First-principles data

Within HSE06+D3(BJ), BiTaSe4 in C2/m, no. 12 (remark: doubtful: it includes the strain energy of another functional's geometry) is found to have an energy of formation of -0.55 eV/atom.

Within BEEF-vdW, PbZnTe2 in P4/mmm, no. 123 is found to have a volume of 29.4 Å³/atom.